First-principles data

Q: What does PW91 give for the (100) face of MgO2Zn (Pmn2_1) (4.9 Å thick film) (remark: doubtful: it includes the strain energy of another functional's geometry)?
A: The surface energy is 1.33 J/m2.

Q: What does PET-MAD-S 1.6 (machine-learned potential) give for the (11-20) face of AsBiGaIn (R3m) (4.5 Å thick film)?
A: The surface energy is 0.39 J/m2.

Task: estimate the SCAN result for the (110) face of rock-salt SrTe (11.9 Å thick film) (remark: doubtful: it includes the strain energy of another functional's geometry).
Answer: surface energy 0.67 J/m2

Q: What does PBE+D3 give for the (110) face of Ag2CdLi (Fm-3m) (4.7 Å thick film) (remark: doubtful: it includes the strain energy of another functional's geometry)?
A: The surface energy is 1.14 J/m2.

Task: estimate the PET-OMAD-S (machine-learned potential) result for the (001) surface of In2Ga (I4/mmm) (6.3 Å film).
Answer: surface energy 0.43 J/m2

Q: What does PET-OMat-S (machine-learned potential) give for the (100) face of In2N6Sc3Y (C2/m) (9.8 Å thick film)?
A: The surface energy is 1.92 J/m2.

Q: What does DFT-PBE give for the (010) surface of AsSbSTe2 (C2/m) (6.1 Å film)?
A: The surface energy is 0.28 J/m2.

Q: What does PET-OMAD-S+D3(BJ) (machine-learned potential) give for the (100) surface of HfO2 (P42/nmc) (5.3 Å film)?
A: The surface energy is 2.33 J/m2.

Task: estimate the MACE-MPA-0 (machine-learned potential) result for the (11-20) face of Al2InP3 (P3m1) (4.0 Å thick film).
Answer: surface energy 0.61 J/m2

Task: estimate the DFT (LDA) result for the (001) surface of PdAs2 (Pa-3) (8.9 Å film).
Answer: surface energy 1.08 J/m2

Q: What does DFT-PBE give for the (11-20) face of CGeSi2 (R3m) (5.0 Å thick film) (remark: doubtful: it includes the strain energy of another functional's geometry)?
A: The surface energy is 0.56 J/m2.

Q: What does vdW-DF-C09 give for the (110) face of Mo2W5 (C2/m) (12.9 Å thick film) (remark: doubtful: it includes the strain energy of another functional's geometry)?
A: The surface energy is 4.05 J/m2.

Task: estimate the DFT-PBE result for the (100) surface of InGa2As3 (Imm2) (8.1 Å film) (remark: doubtful: it includes the strain energy of another functional's geometry).
Answer: surface energy 0.47 J/m2

Task: estimate the DFT-PBEsol result for the (11-20) face of As2GaIn (P3m1) (8.3 Å thick film).
Answer: surface energy 0.48 J/m2

Q: What does SevenNet-0 (machine-learned potential) give for the (11-20) surface of Au2InSnBi2 (R3m) (7.1 Å film)?
A: The surface energy is 0.23 J/m2.

Task: estimate the revPBE result for the (10-10) face of Cu5W (P6_322) (11.7 Å thick film) (remark: doubtful: it includes the strain energy of another functional's geometry).
Answer: surface energy 2.19 J/m2

Q: What does DFT (LDA) give for the (0001) face of MoRu3 (P6_3/mmc) (8.6 Å thick film)?
A: The surface energy is 2.93 J/m2.

Q: What does DFT-PBE give for the (11-20) face of B4MoW (R3m) (6.0 Å thick film) (remark: doubtful: it includes the strain energy of another functional's geometry)?
A: The surface energy is 3.00 J/m2.

Task: estimate the DFT (LDA) result for the (110) face of B3 AlP (9.7 Å thick film) (remark: doubtful: it includes the strain energy of another functional's geometry).
Answer: surface energy 1.08 J/m2

Task: estimate the optB86b-vdW result for the (0001) face of BiRb3 (P6_3/mmc) (11.6 Å thick film) (remark: doubtful: it includes the strain energy of another functional's geometry).
Answer: surface energy 0.22 J/m2

Task: estimate the DFT-r2SCAN result for the (100) face of orthorhombic GeNi (Pnma) (10.8 Å thick film) (remark: doubtful: it includes the strain energy of another functional's geometry).
Answer: surface energy 1.98 J/m2

Task: estimate the DFT-r2SCAN result for the (10-10) face of AgZn2 (P6_3/mmc) (13.1 Å thick film).
Answer: surface energy 1.01 J/m2

Q: What does MACE-MPA-0 (machine-learned potential) give for the (001) face of B1 MgO (4.3 Å thick film)?
A: The surface energy is 0.73 J/m2.
Measurements on it find a surface energy of 1.2 J/m² ((001) face, extrapolated to 0 K).

Task: estimate the DFT (LDA) result for the (110) face of Mo (Im-3m) (8.8 Å thick film).
Answer: surface energy 3.25 J/m2
When Mo (Im-3m) is measured, the mean surface energy is 1.96 J/m² (solid-vapor, at the melting point).

Q: What does RPBE give for the (0001) face of CNb (P6_3/mmc) (4.4 Å thick film)?
A: The surface energy is 1.70 J/m2.
In experiments on CNb (Fm-3m), the mean surface energy is 2.35 J/m².

Task: estimate the RPBE result for the (010) surface of Fe3Co2Ni (Cmmm) (17.5 Å film) (remark: doubtful: it includes the strain energy of another functional's geometry).
Answer: surface energy 2.38 J/m2

Task: estimate the PW91 result for the (11-20) surface of AlBN2 (P3m1) (8.6 Å film) (remark: doubtful: it includes the strain energy of another functional's geometry).
Answer: surface energy 1.14 J/m2

Q: What does DFT (LDA) give for the (010) face of IrSiTi (Pnma) (3.8 Å thick film) (remark: doubtful: it includes the strain energy of another functional's geometry)?
A: The surface energy is 2.82 J/m2.

Q: What does PET-MAD-S 1.6 (machine-learned potential) give for the (100) face of C4Mo3W (Imm2) (5.8 Å thick film)?
A: The surface energy is 3.55 J/m2.

Task: estimate the DFT-PBE result for the (001) face of osbornite (NTi) (8.4 Å thick film) (remark: doubtful: it includes the strain energy of another functional's geometry).
Answer: surface energy 1.23 J/m2

Q: What does rev-vdW-DF2 give for the (0001) surface of alpha-Ga2O3 (R-3c) (4.5 Å film) (remark: doubtful: it includes the strain energy of another functional's geometry)?
A: The surface energy is 1.34 J/m2.

Q: What does DFT-PBEsol give for the (110) surface of RuCoAl2 (P4/mmm) (8.2 Å film)?
A: The surface energy is 2.50 J/m2.